DFT results

Compound & Space group & Case & Theory & Remark & Result \\
\hline
silicon & - & substitutional Zn dopant neighboring a substitutional Ge dopant, charge 0, spin 1, about Cs symmetry, nucleus: Si with 4 Si at 2.36 to 2.37 Å, 6.68 Å from the atom with the most spin, mean of 2 alike & DD-PBE0 on HSE06 geometries & the ground state is unsure & N↑ − N↓ in the atom's Voronoi cell 0.030 electrons \\
α-quartz SiO2 & P3221 & Zn on Si's site, charge -1, spin 1/2, about C2 symmetry, nucleus: O with 1 Si at 1.59 Å and 1 Zn at 1.86 Å, with the most spin, mean of 4 alike & r2SCAN on HSE06 geometries & - & N↑ − N↓ in the atom's Voronoi cell 0.188 electrons \\
beta-Si3N4 & P63/m & Mg on Si's site, charge -1, spin 1/2, about Cs symmetry, nucleus: Si with 4 N at 1.64 to 1.77 Å, 3.52 Å from the atom with the most spin, mean of 2 alike & PBEsol on HSE06 geometries & - & N↑ − N↓ in the atom's Voronoi cell 0.001 electrons \\
4H-silicon carbide & - & Ti-on-Si substitution, 4H polytype, charge -1, spin 1/2, on the quasi-cubic site of Si, about C1 symmetry, nucleus: Si with 4 C at 1.84 to 1.90 Å, 3.18 Å from the atom with the most spin, the lower in isotropic coupling's size of 2 such & DD-PBE0 on HSE06 geometries & not fully relaxed; sensitive to the k-mesh & N↑ − N↓ in the atom's Voronoi cell 0.011 electrons \\
monoclinic hafnia & P21/c & Cr-on-Hf substitution, charge -2, spin 2, about C1 symmetry, nucleus: O with 3 Hf at 2.05 to 2.13 Å, 3.31 Å from the atom with the most spin & r2SCAN on HSE06 geometries & - & N↑ − N↓ in the atom's Voronoi cell 0.016 electrons \\
cassiterite (stannic oxide) & - & N-on-O substitution, charge 0, spin 1/2, about C2v symmetry, nucleus: Sn with 5 O at 2.05 to 2.08 Å and 1 N at 2.11 Å, 2.11 Å from the atom with the most spin, mean of 2 alike & HSE06 & - & N↑ − N↓ in the atom's Voronoi cell -0.005 electrons; local s-channel spin population (PAW-sphere projection) -0.007 electrons; p-orbital spin population in the atom's PAW sphere -0.008 electrons; integrated d spin density inside the atomic PAW sphere 0.002 electrons; f-electron spin density integrated over the atomic PAW sphere 0.004 electrons \\